Compound; Symmetry; Case; Theory; Remark; Result; lab value
AgCoAl; I4mm, No. 107; (100) facet, t_film = 8.7 Å; r2SCAN; -; surface energy 1.83 J/m2; -
Co₃NiSiGe; Pm, No. 6; -; PBEsol; -; formation energy -0.40 eV/atom; -
Al₆TeSe₃S₂; -; nanosheet; LDA; doubtful; electron affinity 4.17 eV; -
BSb; F-43m, No. 216; (110) facet, t_film = 3.7 Å; r2SCAN; -; "mean distance to the nearest neighbour 2.194 Å; distance between the film's outermost nuclei 2.212 Å; shortest distance between two atoms 2.194 Å"; -
SiP; -; nanosheet; PBEsol; -; electron affinity 3.97 eV; -
ScZnInO4; R3m; neutral Zn vacancy, 28-atom cell, from the pure elements; MACE-MPA-0 (machine-learned potential); -; formation energy 4.73 eV; -
ZnSiN2; R-3m; (11-20) surface, 5.7 Å film; PBE; -; electron affinity 4.29 eV; -
BiS₂; C2/m, No. 12; (001) facet, t_film = 22.0 Å; r2SCAN; -; electron affinity 3.73 eV; -
In₃P₂Sb; I-4m2, No. 119; (100) facet, t_film = 4.3 Å; LDA; -; electron affinity 3.99 eV; -
BaSi2; P6/mmm; (11-20) surface, 12.3 Å film; PET-MAD-S 1.6 (machine-learned potential); -; surface energy 0.38 J/m2; -
MnSe; P-3m1, No. 164; -; PBE0; -; "calculated widest gap near the Fermi level 2.307 eV; calculated gap between filled and empty levels 2.307 eV; largest spin moment on one atom 4.346 μB"; MnSe (NaCl type, Fm-3m): band gap 2.5 eV
Co₂PtNi₂; R3m, No. 160; -; PBEsol; -; formation energy 0.05 eV/atom; -
CoNi₃Si₈; Cmmm, No. 65; neutral Si self-interstitial, 24-atom simulation cell, with respect to the elemental phases; PBE; doubtful: it includes the strain energy of another functional's geometry; formation energy 4.72 eV; -
InSe; -; nanosheet; HSE03; -; electron affinity 3.61 eV; -
ordered Ta₃Sn₀.₂₅Ge₀.₂₅Si₀.₅; Fm-3, No. 202; -; LDA; -; density of states within about 0.4 eV of the Fermi level 0.963 states/eV per atom; -
NbMoSSe₃; P3m1, No. 156; As atom occupying a Se lattice site (site 1 of 3), 1/12 substitution; GFN1-xTB (tight binding); -; density of states within about 0.4 eV of the Fermi level 0.703 states/eV per atom; -
WGe2; I4/mmm; (001) surface, 16.4 Å film; r2SCAN+rVV10; -; work function 4.65 eV; -
V₂SiN₂S₂; P-6m2, No. 187; Se atom occupying a N lattice site (3-fold site), (0001) biaxial strain ε∥ = -2.4% (ordered-cell indexing), 1 of 8 sublattice sites; PBE; -; calculated gap between filled and empty levels 0.000 eV; -
CsLiTeO₄; I-4, No. 82; (100) facet, t_film = 15.1 Å; PBE; -; surface energy 0.23 J/m2; -
α-CuInSe₂; -; Al atom occupying an In lattice site, 1/8 substitution; WC; doubtful: it includes the strain energy of another functional's geometry; substitution energy -0.74 eV; -
zinc-blende ZnSe; -; neutral Se-site vacancy, supercell of 32 atoms; HSE06@PBE; -; "calculated widest gap near the Fermi level 2.500 eV; calculated gap between filled and empty levels 2.500 eV"; undoped ZnSe (F-43m): band gap 2.58 eV (298 K, direct)
MgCoO₂; Pmn2₁, No. 31; (100) facet, t_film = 6.6 Å; PBE; not the ground state; "mean distance to the nearest neighbour 1.895 Å; distance between the film's outermost nuclei 4.862 Å; shortest distance between two atoms 1.829 Å"; -
CdZn₂STe₂; Cm, No. 8; neutral Te-site vacancy (next to 1 Cd and 3 Zn), 36-atom simulation cell, with respect to the elemental phases; LDA; doubtful: it includes the strain energy of another functional's geometry; formation energy 3.33 eV; -
ordered Hf₀.₂Zr₀.₆Ti₀.₂N; R3m, No. 160; -; PET-MAD-S 1.6 (machine-learned potential); -; "shear modulus (Hill average) 136.8 GPa; Young's modulus (Hill average) 338.8 GPa; elastic constant C11 383.1 GPa; elastic constant C12 111.8 GPa; elastic constant C13 147.7 GPa; elastic constant C33 360.9 GPa"; -